## IrPd$_6$Pt$_9$P$_2$ [C2/m], along: 0 0 1
DFT-r2SCAN results
ideal tensile strength: 4.6 GPa
tensile strain at the peak stress: 9 %

## SrNiF$_6$ [R$\bar{3}$], along: 1 0 0
r²SCAN+U results
ideal tensile strength: 3.6 GPa
tensile strain at the peak stress: 10 %